Zr4RhPt (space group I422, No. 97) was studied in r²SCAN, where its single-crystal elastic constant C11 equals 186 GPa, its single-crystal elastic constant C12 equals 158 GPa, its single-crystal elastic constant C13 equals 93.0 GPa, its single-crystal elastic constant C33 equals 206 GPa, its single-crystal elastic constant C44 equals 17.4 GPa and its single-crystal elastic constant C66 equals 16.3 GPa.
Within r2SCAN shifted to the HSE06 gap, Ba2SrV2O8 (space group R3m) is found to have a n(0) of 1.96, a high-frequency dielectric constant ε_∞ of 3.84, a refractive index at 589 nm of 2.00, a long-wavelength refractive-index anisotropy of 0.022, a birefringence at 589 nm of 0.024 and an Abbe no. of 33.
Sr2FeRh2 (space group C2/c, No. 15) was studied in r²SCAN, where its n(Fe 3d) per atom summed over filled states equals 6.4, its band center ε_3d − E_F of occupied Fe states equals -3.68 eV, its n(Rh 4d) per atom summed over filled states equals 8.8 and its band center ε_4d − E_F of occupied Rh states equals -2.12 eV.
AcZrRuO6 (space group P312, No. 149) was studied in r²SCAN, where its magnitude of m_s(Ru) with SOC equals 1.62 Bohr magnetons.
MnFeGaO4 (space group Imma, No. 74) was studied in HSE, where its calculated direct gap E_g^dir equals 2.24 eV.
La2PtCu3As4 (space group P-4m2, No. 115) was studied in r²SCAN, where its band center ε_3d − E_F of occupied Cu states equals -3.51 eV, its n(As 4s) per atom summed over filled states equals 1.6, its band center ε_4s − E_F of occupied As states equals -11.55 eV, its n(As 4p) per atom summed over filled states equals 3.8 and its band center ε_4p − E_F of occupied As states equals -3.92 eV.
Within r²SCAN, La2MgRh3As4 (space group P-4m2) is found to have a closest Rh–As contact distance of 2.46 angstrom, a closest Mg–As contact distance of 2.64 angstrom and a closest La–As contact distance of 3.26 angstrom.
FeNi6Cu (space group P-6m2, No. 187) was studied in r²SCAN, where its bulk elastic modulus equals 206 GPa.
Nb2PdAl (space group P4/mmm, No. 123) was studied in r²SCAN, where its Nb-4d N(E_F) per eV per Nb atom equals 0.90, its Pd-4d N(E_F) per eV per Pd atom equals 0.28 and its Al-3p N(E_F) per eV per Al atom equals 0.14.
YNiB4 (space group Pbam, No. 55) was studied in r²SCAN, where its mean Bader charge on yttrium atoms equals 1.79 e, its mean Bader charge on nickel atoms equals 0.21 e and its mean Bader charge on boron atoms equals -0.50 e.
Within r²SCAN, Ca3Al8 (space group Immm) is found to have an ε_2^inter(3 eV) of 16 and an ε_2^inter(5 eV) of 4.3.
Within r2SCAN+rVV10, FrRbTe5 (space group Cm, No. 8) is found to have a mean Bader charge on francium atoms of 0.76 e, a mean Bader charge on rubidium atoms of 0.81 e and a mean Bader charge on tellurium atoms of -0.31 e.
Within r²SCAN, Pt4Cu3Al (space group I4/mmm, No. 139) is found to have an ε_2^inter(3 eV) of 13 and an ε_2^inter(5 eV) of 5.5.
thiospinel CuRh2S4 was studied in r²SCAN, where its L* value equals 71, its a* (CIELAB colour) equals 1, its CIELAB b* equals -7 and its chroma in the CIE L*a*b* colour space equals 7.
Within r2SCAN+U, Li4Cu3MnO8 (space group R-3m) is found to have a mean Bader charge on lithium atoms of 0.90 e, a mean Bader charge on copper atoms of 1.31 e, a mean Bader charge on manganese atoms of 2.00 e and a mean Bader charge on oxygen atoms of -1.19 e.
Y3Ni2Sn7 (space group Cmmm, No. 65) was studied in r²SCAN, where its formation enthalpy equals -0.5 eV atom⁻¹.
Sc2PtZn2 (space group Cmmm, No. 65) was studied in r²SCAN, where its plasma energy equals 4.94 eV, its rms Fermi velocity ⟨v_F²⟩^(1/2) equals 5.65 ×10⁵ m/s, its resistivity–mean free path product (ρλ) equals 11.8 ×10⁻¹⁶ Ω m², its minimum unscreened plasma frequency equals 3.55 eV, its ω_p,max equals 5.98 eV and its ρλ product along the best axis equals 8.60 ×10⁻¹⁶ Ω m².
Within r2SCAN+rVV10, C22H22Cl2CuN2O8S2 (space group P-1, No. 2) is found to have a n(Cl 3p) per atom summed over filled states of 1.4 and a Cl 3p-band center vs. VBM (occupied states) of -8.21 eV.
NaCaUCl6 (space group P-31c, No. 163) was studied in r2SCAN+U, where its energy above the convex hull equals 43 meV per atom and its volumetric mass density equals 3.24 g cm⁻³.
YZn2Ge (space group P4/mmm) was studied in r²SCAN, where its average Bader volume per Y atom equals 15.0 Å3, its average Bader volume per Zn atom equals 18.0 Å3 and its average Bader volume per Ge atom equals 23.6 Å3.
RaPb3Cl8 (space group Pm-3m) was studied in HSE, where its calculated direct gap E_g^dir equals 4.77 eV, its calculated SOC-corrected band gap equals 3.73 eV and its calculated lowest direct bandgap including spin-orbit interaction equals 4.19 eV.
Within r2SCAN+rVV10, Ba2CuAuN (space group P4/mmm) is found to have a Cu quadrupolar coupling constant C_Q (absolute value) of 45.9 MHz, a maximum copper nuclear quadrupole resonance (NQR) frequency of 22.9 MHz, a V_zz at the N nucleus of 3.50 ×10²¹ V/m², a nitrogen electric field gradient (EFG) asymmetry parameter of 0.00, a N quadrupolar coupling constant C_Q (absolute value) of 1.73 MHz and a maximum nitrogen nuclear quadrupole resonance (NQR) frequency of 1.30 MHz.
Within r²SCAN, CoRh5Zn4 (space group P4/mmm, No. 123) is found to have a plasma energy of 5.11 eV, an rms Fermi velocity ⟨v_F²⟩^(1/2) of 5.34 ×10⁵ m/s, a resistivity–mean free path product (ρλ) of 10.8 ×10⁻¹⁶ Ω m², a minimum unscreened plasma frequency of 2.59 eV, an ω_p,max of 5.99 eV and a ρλ product along the best axis of 7.92 ×10⁻¹⁶ Ω m².
BaBi (space group C2/m, No. 12) was studied in r2SCAN+rVV10, where its n(Ba 5p) per atom summed over filled states equals 6.0, its band center ε_5p − E_F of occupied Ba states equals -14.11 eV, its n(Bi 6s) per atom summed over filled states equals 1.8, its band center ε_6s − E_F of occupied Bi states equals -10.41 eV, its n(Bi 6p) per atom summed over filled states equals 4.4 and its band center ε_6p − E_F of occupied Bi states equals -1.86 eV.